First-principles data

* La3BeInS7 in P63: r2SCAN meta-GGA electric field gradient Vzz at La 9.28 ×10²¹ V/m², EFG asymmetry (La) 0.56, absolute value of eQV_zz/h at the lanthanum nucleus 46.2 MHz, position of the highest-frequency peak in the lanthanum NQR spectrum 9.58 MHz, electric field gradient Vzz at Be 0.084 ×10²¹ V/m², EFG asymmetry (Be) 0.00
* Na3LaMn3O3(AsO4)3 in P63/m: r2SCAN+U electric field gradient Vzz at Na -1.46 ×10²¹ V/m², EFG asymmetry (Na) 0.87, absolute value of eQV_zz/h at the sodium nucleus 3.68 MHz, position of the highest-frequency peak in the sodium NQR spectrum 2.06 MHz, electric field gradient Vzz at La 13.0 ×10²¹ V/m², EFG asymmetry (La) 0.00
* orthorhombic CaLaNi in Cmcm: r2SCAN meta-GGA electric field gradient Vzz at Ca -1.32 ×10²¹ V/m², EFG asymmetry (Ca) 0.75, absolute value of eQV_zz/h at the calcium nucleus 1.30 MHz, position of the highest-frequency peak in the calcium NQR spectrum 0.261 MHz, electric field gradient Vzz at La 4.50 ×10²¹ V/m², EFG asymmetry (La) 0.19
* Y4Ru2Zn in R-3m: r2SCAN meta-GGA electric field gradient Vzz at Ru 0.22 ×10²¹ V/m², EFG asymmetry (Ru) 0.00, absolute value of eQV_zz/h at the ruthenium nucleus 2.43 MHz, position of the highest-frequency peak in the ruthenium NQR spectrum 0.728 MHz, electric field gradient Vzz at Zn -0.42 ×10²¹ V/m², EFG asymmetry (Zn) 0.00
* monoclinic Ca2MgIrO6 in C2/m: r2SCAN meta-GGA electric field gradient Vzz at Ca -2.53 ×10²¹ V/m², EFG asymmetry (Ca) 0.47, absolute value of eQV_zz/h at the calcium nucleus 2.50 MHz, position of the highest-frequency peak in the calcium NQR spectrum 0.523 MHz, electric field gradient Vzz at Mg -0.36 ×10²¹ V/m², EFG asymmetry (Mg) 0.73
* Y2ZnInAl in P21/m: r2SCAN meta-GGA electric field gradient Vzz at Zn 3.43 ×10²¹ V/m², EFG asymmetry (Zn) 0.49, absolute value of eQV_zz/h at the zinc nucleus 10.1 MHz, position of the highest-frequency peak in the zinc NQR spectrum 2.91 MHz, electric field gradient Vzz at In 8.18 ×10²¹ V/m², EFG asymmetry (In) 0.30
* tetragonal Y2ScMg in P4/mmm: r2SCAN meta-GGA electric field gradient Vzz at Y -1.10 ×10²¹ V/m², EFG asymmetry (Y) 0.00, electric field gradient Vzz at Sc 1.02 ×10²¹ V/m², EFG asymmetry (Sc) 0.00, absolute value of eQV_zz/h at the scandium nucleus 5.41 MHz, position of the highest-frequency peak in the scandium NQR spectrum 1.16 MHz
* monoclinic Sr2Mg5Zn4 in C2/m: r2SCAN meta-GGA electric field gradient Vzz at Sr 3.16 ×10²¹ V/m², EFG asymmetry (Sr) 0.41, absolute value of eQV_zz/h at the strontium nucleus 23.3 MHz, position of the highest-frequency peak in the strontium NQR spectrum 3.83 MHz